Computed values

We ran DFT (r2SCAN) on tetragonal MoGe₂ and found that its volumetric mass density is 8.88 g cm⁻³, its energy relative to competing phases is 47 meV/atom, its cohesive energy Ec is 4.56 eV atom⁻¹ and its D(EF) is 0.12 per eV per atom. As measured, MoGe2 (I4/mmm) has a density of 8.91 g/cm³ (β, MoSi2 type, calculated from X-ray cell).

We ran r²SCAN+rVV10 on LiAlTe2 (space group I-42d) and found that its volumetric mass density is 4.05 g cm⁻³, its energy relative to competing phases is -56 meV/atom and its cohesive energy Ec is 3.42 eV atom⁻¹.

When CdO (space group Fm-3m) is calculated with DFT (r2SCAN), the volumetric mass density is 8.18 g cm⁻³, the energy relative to competing phases is -339 meV/atom and the cohesive energy Ec is 3.21 eV atom⁻¹. Measurements on it find a density of 8.27 g/cm³ (halite, calculated from molar volume) and a cohesive energy of 3.2 eV per atom (rocksalt).

We ran r²SCAN+rVV10 on Rb2Te2 (space group Pbam) and found that its volumetric mass density is 4.58 g cm⁻³, its energy relative to competing phases is -26 meV/atom and its cohesive energy Ec is 2.70 eV atom⁻¹.

When orthorhombic Pr₂Co₂SnC (space group Immm) is calculated with DFT (r2SCAN), the volumetric mass density is 7.40 g cm⁻³, the energy relative to competing phases is 111 meV/atom and the D(EF) is 0.88 per eV per atom.

When anti-K2NiF4-type Ca₄Sb₂O is calculated with r²SCAN+rVV10, the volumetric mass density is 3.95 g cm⁻³, the energy relative to competing phases is -74 meV/atom and the cohesive energy Ec is 4.35 eV atom⁻¹.

When BaCdOSe (space group Cmcm) is calculated with DFT (r2SCAN), the volumetric mass density is 6.16 g cm⁻³, the energy relative to competing phases is 91 meV/atom and the cohesive energy Ec is 3.91 eV atom⁻¹.

We ran DFT (r2SCAN) on rhombohedral ScSbTe₃ (space group R3m) and found that its volumetric mass density is 5.67 g cm⁻³, its energy relative to competing phases is 16 meV/atom and its cohesive energy Ec is 3.45 eV atom⁻¹.

When hexagonal Li₂AgP (space group P6₃/mmc) is calculated with DFT (r2SCAN), the volumetric mass density is 4.07 g cm⁻³, the energy relative to competing phases is 5 meV/atom, the cohesive energy Ec is 2.90 eV atom⁻¹ and the D(EF) is 0.06 per eV per atom.

When antifluorite Na₂Te is calculated with DFT (r2SCAN), the volumetric mass density is 2.99 g cm⁻³ and the cohesive energy Ec is 2.60 eV atom⁻¹. As measured, it has a density of 2.93 g/cm³ (fluorite, X-ray) and a cohesive energy of 2.52 eV per atom (heats of formation).

We ran r²SCAN+rVV10 on triclinic NaC₂H₃N₄·2H₂O (space group P1̄) and found that its volumetric mass density is 1.66 g cm⁻³, its energy relative to competing phases is 114 meV/atom and its cohesive energy Ec is 4.17 eV atom⁻¹.

We ran DFT (r2SCAN) on wurtzite-derived Zn₂PN₃ and found that its volumetric mass density is 5.40 g cm⁻³ and its cohesive energy Ec is 4.00 eV atom⁻¹.

We ran DFT (r2SCAN) on monoclinic Mg₆SeS₅ (space group C2/m) and found that its volumetric mass density is 2.95 g cm⁻³, its energy relative to competing phases is 9 meV/atom and its cohesive energy Ec is 3.93 eV atom⁻¹.

We ran DFT (r2SCAN) on tetragonal Sc₂TiN₃ (space group I4/mmm) and found that its volumetric mass density is 4.67 g cm⁻³, its energy relative to competing phases is 22 meV/atom, its cohesive energy Ec is 6.60 eV atom⁻¹ and its D(EF) is 0.23 per eV per atom.

We ran DFT (r2SCAN) on orthorhombic LiCaAsO₄ (space group Cmcm) and found that its volumetric mass density is 3.50 g cm⁻³, its energy relative to competing phases is 31 meV/atom and its cohesive energy Ec is 4.87 eV atom⁻¹.

When rhombohedral Mg₂GaSbO₆ (space group R3) is calculated with DFT (r2SCAN), the volumetric mass density is 5.38 g cm⁻³, the energy relative to competing phases is 28 meV/atom and the cohesive energy Ec is 4.87 eV atom⁻¹.

We ran r²SCAN+rVV10 on trigonal Ba₅Bi₂Te₂S₆ (space group P3̄m1) and found that its volumetric mass density is 5.31 g cm⁻³, its energy relative to competing phases is 23 meV/atom and its cohesive energy Ec is 4.37 eV atom⁻¹.

When L10 PtZn is calculated with r²SCAN+rVV10, the volumetric mass density is 15.43 g cm⁻³, the energy relative to competing phases is -88 meV/atom, the cohesive energy Ec is 4.49 eV atom⁻¹ and the D(EF) is 0.21 per eV per atom.

We ran DFT (r2SCAN) on CaMg3(CO3)4 (space group R32) and found that its volumetric mass density is 2.89 g cm⁻³, its energy relative to competing phases is 5 meV/atom and its cohesive energy Ec is 5.85 eV atom⁻¹. In the lab, it shows a density of 2.88 g/cm³ (huntite, 299 K, X-ray).

We ran DFT (r2SCAN) on monoclinic SrY₂F₈ (space group C2/m) and found that its volumetric mass density is 4.78 g cm⁻³, its energy relative to competing phases is 22 meV/atom and its cohesive energy Ec is 5.96 eV atom⁻¹.

When tetragonal ErTiP (space group P4/nmm) is calculated with DFT (r2SCAN), the volumetric mass density is 7.43 g cm⁻³, the energy relative to competing phases is 8 meV/atom and the D(EF) is 0.55 per eV per atom.

We ran DFT (r2SCAN) on monoclinic Ba₃MoO₆ (space group P2₁/c) and found that its volumetric mass density is 5.94 g cm⁻³, its energy relative to competing phases is 22 meV/atom and its cohesive energy Ec is 5.65 eV atom⁻¹.

We ran optB86b-vdW on trigonal Bi₄As₂Se₃ (space group P3̄m1) and found that its volumetric mass density is 8.05 g cm⁻³ and its energy relative to competing phases is 25 meV/atom.

When orthorhombic Mn₂CuB₂ (space group Cmmm) is calculated with DFT (r2SCAN), the volumetric mass density is 6.77 g cm⁻³, the cohesive energy Ec is 4.81 eV atom⁻¹ and the D(EF) is 0.238 per eV per atom.

We ran DFT (r2SCAN) on orthorhombic AgAlTeSe (space group I2₁2₁2₁) and found that its volumetric mass density is 5.14 g cm⁻³, its energy relative to competing phases is 16 meV/atom and its cohesive energy Ec is 3.39 eV atom⁻¹.

When eta-Mo₃Mn₃C is calculated with DFT (r2SCAN), the volumetric mass density is 8.52 g cm⁻³, the energy relative to competing phases is 11 meV/atom, the cohesive energy Ec is 4.93 eV atom⁻¹ and the D(EF) is 0.52 per eV per atom.

When monoclinic Ti₅Sn (space group P2₁/m) is calculated with DFT (r2SCAN), the volumetric mass density is 5.54 g cm⁻³, the energy relative to competing phases is 13 meV/atom, the cohesive energy Ec is 4.66 eV atom⁻¹ and the D(EF) is 0.52 per eV per atom.

When chalcopyrite ZnSiAs₂ (space group I4̄2d) is calculated with r²SCAN+rVV10, the volumetric mass density is 4.75 g cm⁻³, the energy relative to competing phases is -111 meV/atom and the cohesive energy Ec is 3.42 eV atom⁻¹. In experiments on it, the density is 4.7 g/cm³ (chalcopyrite).

We ran DFT (r2SCAN) on tetragonal Cs₂Rb₅O₂Br₃ (space group I4/mmm) and found that its volumetric mass density is 3.67 g cm⁻³, its energy relative to competing phases is 4 meV/atom and its cohesive energy Ec is 2.79 eV atom⁻¹.

When rhombohedral SnSb₂Te₄ (space group R3̄m) is calculated with r²SCAN+rVV10, the volumetric mass density is 6.33 g cm⁻³, the energy relative to competing phases is 0 meV/atom and the cohesive energy Ec is 2.87 eV atom⁻¹. Experimentally, it has a density of 6.493 g/cm³ (trigonal, calculated from lattice parameters).

When hexagonal ThRhAl (space group P6̄2m) is calculated with DFT (r2SCAN), the volumetric mass density is 9.76 g cm⁻³, the energy relative to competing phases is -63 meV/atom, the cohesive energy Ec is 5.94 eV atom⁻¹ and the D(EF) is 0.55 per eV per atom.

We ran r²SCAN+rVV10 on tetragonal (NO)(BrF₄) (space group I4cm) and found that its volumetric mass density is 3.09 g cm⁻³, its energy relative to competing phases is -25 meV/atom and its cohesive energy Ec is 2.63 eV atom⁻¹.